DFT results

Q: What does ωB97X-D3(BJ) give for the reactant complex of the gas-phase ligand exchange SiHI2CH3 + Al(CH3)3 → SiI2(CH3)2 + AlH(CH3)2 (singlet)?
A: The distance between the Al and H atoms that become bonded in the reaction is 3.50 angstrom and the Al–H Mayer BO (bond made in the reaction) is 0.00.

Task: estimate the ωB97X-D3(BJ) result for the gas-phase ligand-exchange reaction RuCl₄ + AlH(CH₃)₂ → RuHCl₃ + Al(CH₃)₂Cl.
Answer: second reactant's reacting Al–H bond length 1.59 angstrom, Mayer bond order of the second reactant's reacting aluminum–hydrogen bond 0.94 and Hirshfeld charge at the Al center of the second reactant 0.55 e